Simulation summary

Calculations on SiC (110) [F-43m]/RuP2 (010), coincidence cell 4 with r2SCAN+rVV10 with HSE06 band edges yield a hole barrier from the film into the substrate of -0.166 eV and an electron barrier from the substrate into the film of 1.01 eV.
Calculations on Ca2ZnN2 (001)/GaSb (110) with r2SCAN+rVV10 with HSE06 band edges yield a hole barrier from the film into the substrate of -0.283 eV and an electron barrier from the substrate into the film of 0.702 eV.
With r2SCAN+rVV10 with HSE06 band edges, we obtain for La2TiO5 (001)/BaSiN2 (010) a hole barrier from the film into the substrate of -2.99 eV and an electron barrier from the substrate into the film of -2.03 eV.
Calculations on AlInP2 (100) [zincblende (110)]/BeS (110) with r2SCAN+rVV10 with HSE06 band edges yield a hole barrier from the film into the substrate of 1.66 eV and an electron barrier from the substrate into the film of -0.231 eV.
Calculations on Ar (111)/CaPtO3 (010), coincidence cell 2 with r2SCAN+rVV10 with HSE06 band edges yield a hole barrier from the film into the substrate of -8.51 eV and an electron barrier from the substrate into the film of -1.21 eV.
With r2SCAN+rVV10 with HSE06 band edges, we obtain for ZrSiO4 (110)/BaSnO3 (100) a hole barrier from the film into the substrate of -0.948 eV and an electron barrier from the substrate into the film of 2.96 eV.
With r2SCAN+rVV10 with HSE06 band edges, we obtain for Cu3TaSe4 (110)/LiO (10-12), coincidence cell 3 a hole barrier from the film into the substrate of 1.54 eV and an electron barrier from the substrate into the film of -0.424 eV.
Calculations on Na2S (111)/GaAs (110), coincidence cell 3 with r2SCAN+rVV10 with HSE06 band edges yield a hole barrier from the film into the substrate of -0.0941 eV and an electron barrier from the substrate into the film of 2.19 eV.
With r2SCAN+rVV10 with HSE06 band edges, we obtain for PbSe (110)/SrCN2 (11-20) a hole barrier from the film into the substrate of 1.41 eV and an electron barrier from the substrate into the film of -2.68 eV.
Calculations on K2PtS2 (001)/SnTe (100) with r2SCAN+rVV10 with HSE06 band edges yield a hole barrier from the film into the substrate of -0.119 eV and an electron barrier from the substrate into the film of 2.03 eV.
With r2SCAN+rVV10 with HSE06 band edges, we obtain for Sr3Ti2O7 (001)/tetragonal BaTiO3 (100) a hole barrier from the film into the substrate of -0.244 eV and an electron barrier from the substrate into the film of -0.0759 eV.
Calculations on ZnGa2O4 (100)/Si (100) with r2SCAN+rVV10 with HSE06 band edges yield a hole barrier from the film into the substrate of -3.35 eV and an electron barrier from the substrate into the film of -0.0455 eV.
Calculations on CsICl2 (11-20)/ThOTe (001) with r2SCAN+rVV10 with HSE06 band edges yield a hole barrier from the film into the substrate of -1.08 eV and an electron barrier from the substrate into the film of 1.59 eV.
Calculations on Fd-3m La2Zr2O7(110) on F-43m CuI(110) with r2SCAN+rVV10 with HSE06 band edges yield a hole barrier from the film into the substrate of -2.22 eV and an electron barrier from the substrate into the film of 0.771 eV.
Calculations on KF (100)/YScO3 (100) with r2SCAN+rVV10 with HSE06 band edges yield a hole barrier from the film into the substrate of -3.31 eV and an electron barrier from the substrate into the film of -1.22 eV.
Calculations on Sb2Te3 (0001)/BiOF (001) with r2SCAN+rVV10 with HSE06 band edges yield a hole barrier from the film into the substrate of 2.49 eV and an electron barrier from the substrate into the film of -1.50 eV.
With r2SCAN+rVV10 with HSE06 band edges, we obtain for Pb3O4 (100)/MgMoO4 (010) a hole barrier from the film into the substrate of 1.36 eV and an electron barrier from the substrate into the film of -2.02 eV.
With r2SCAN+rVV10 with HSE06 band edges, we obtain for CaIn2P2 (0001)/WS2 (0001) a hole barrier from the film into the substrate of 0.499 eV and an electron barrier from the substrate into the film of 0.137 eV.
With r2SCAN+rVV10 with HSE06 band edges, we obtain for Cu3TaTe4 (110)/WSe2 (0001) a hole barrier from the film into the substrate of 0.694 eV and an electron barrier from the substrate into the film of 0.912 eV.
With r2SCAN+rVV10 with HSE06 band edges, we obtain for Cu2ZnSiS4 (110)/RbTbSe2 (10-14), coincidence cell 2 (remark: 4f levels left out) a hole barrier from the film into the substrate of -0.0259 eV and an electron barrier from the substrate into the film of 0.136 eV.
Calculations on TaVO5 (100)/LiCl (100) with r2SCAN+rVV10 with HSE06 band edges yield a hole barrier from the film into the substrate of -2.02 eV and an electron barrier from the substrate into the film of -6.41 eV.
Calculations on BaAl2O4 (0001)/trigonal La2O3 (0001) with r2SCAN+rVV10 with HSE06 band edges yield a hole barrier from the film into the substrate of -0.989 eV and an electron barrier from the substrate into the film of -0.629 eV.
Calculations on P63/mmc MoSe2(0001) on Fm-3m Ba2MgWO6(111) with r2SCAN+rVV10 with HSE06 band edges yield a hole barrier from the film into the substrate of -0.0498 eV and an electron barrier from the substrate into the film of -2.94 eV.
Calculations on F-43m BAs(110) on F-43m CdSe(110) with r2SCAN+rVV10 with HSE06 band edges yield a hole barrier from the film into the substrate of 0.948 eV and an electron barrier from the substrate into the film of 1.31 eV.